DFT results

a-SiO₂ (4.1 OH/nm²), HfCl4 adsorbed on a full inhibitor layer of tris(dimethylamino)(methyl)silane (bound by SiMe(NMe2)3 + H* → SiC5H15N2* + C2H7N; 1.4 per nm²), less one molecule per cell,, 1.45 nm² surface unit cell | transition-state theory on optB88-vdW//r2SCAN+rVV10 (remark: not checked against measurements; one patch of a glass that a learned potential made; the slab has a lower form; with estimated vibrations) | molecular desorption activation energy from the local Arrhenius slope at 250 °C: 1.47 eV | decadic logarithm of the molecular desorption rate constant in s⁻¹ at 150 °C: 0.6 | decadic logarithm of the molecular desorption rate constant in s⁻¹ at 250 °C: 3.9 | decadic logarithm of the molecular desorption rate constant in s⁻¹ at 350 °C: 6.2